Compound; Space group; System; Functional; Remark; me* [m0]
S1 Se7 Sn4; Cm; two-dimensional (2D) nanosheet, 2L; DFT (LDA); doubtful; 0.32
Hg1 O1; C2/c; -; rev-vdW-DF2; -; 0.73